DFT results

Task: estimate the r²SCAN result for Cs2SnP2 (space group Ibam, #72).
Answer: mean atomic volume 37.8 A^3/atom

Q: What does r2SCAN+rVV10 give for LiSi2N3 (space group Cmc21)?
A: The mean atomic volume is 9.6 A^3/atom.

Q: What does r²SCAN give for La2Ir3Al5 (space group Ibam)?
A: The mean atomic volume is 19.1 A^3/atom.

Q: What does HSE give for YInSe3 (space group Pnma, #62)?
A: The mean atomic volume is 24.0 A^3/atom.